Computed values

Within HSE06, monoclinic AgAu3In [C2/c] is found to have a formation energy of -0.13 eV per atom. Within r2SCAN, the Mo_Co defect in D019 WCo3 [P6_3/mmc] (1/18 substitution) is found to have a lattice constant a of 5.099 Å, a lattice constant c of 4.135 Å, a mean distance from the doped site to its 12 nearest neighbours of 2.588 Å and a change in volume per atom of 2.415 %. Within r2SCAN, the orthorhombic YNiIn2 (001) surface [Cmcm] (thickness t = 14.5 Å) is found to have a mean distance to the nearest neighbour of 2.721 Å, a distance between the film's outermost nuclei of 13.80 Å and a shortest distance between two atoms of 2.616 Å. Within r2SCAN, the tetragonal Sc2RhPd (110) surface [P4/mmm] (thickness t = 4.5 Å) is found to have a density of states within about 0.2 eV of the Fermi level of 0.604 states/eV per atom. Within HSE06+BSE, sinoite (Si2N2O) is found to have a median energy of the optical transitions of 9.899 eV. The neutral H_i defect in tetragonal Zr2PtGa2 [P4/mbm] (pure-element reservoirs, 30-atom supercell) was studied in PBEsol, where its formation energy equals -0.55 eV. The neutral V_Co defect (site 2 of 4) in trigonal TaNb3Co8 [P3m1] (cell size N_atoms = 36) was studied in MS-PBEl, where its density of states within about 0.4 eV of the Fermi level equals 1.198 states/eV per atom, its spin polarisation near the Fermi level equals -0.34 %, its net spin moment of the cell equals 31.75 μB and its largest spin moment on one atom equals 1.592 μB. Within r2SCAN, the tetragonal MnFe4Al3 (110) surface [P4/mmm] (thickness t = 4.0 Å) is found to have a net magnetic moment of 1.82 μB per atom. Within PBEsol, the Au_Mg defect in cubic Mg6SnO8 [Fm-3m] (1/24 substitution) (remark: doubtful) is found to have a calculated widest gap near the Fermi level of 1.482 eV. Within PBEsol, Mn substituting for Cu in Cu2CdSnTe4 [I-42m] (25% Mn) (remark: doubtful: the moment doesn't fit the electron count, so bands are partly filled on this k-mesh) is found to have a net spin moment of the cell of 4.24 μB and a largest spin moment on one atom of 3.967 μB. Within PBEsol, the neutral Ga_Mn defect (next to 4 Mn and 4 Rh) in cubic Mn2RhGa [F-43m] (pure-element reservoirs, 32-atom supercell) (remark: not the ground state) is found to have a formation energy of -1.26 eV. The neutral V_Sb defect in tetragonal Pd6InSb [P4/mmm] (pure-element reservoirs, 32-atom supercell) was studied in SCAN+rVV10 (remark: doubtful: it includes the strain energy of another functional's geometry), where its formation energy equals 3.77 eV.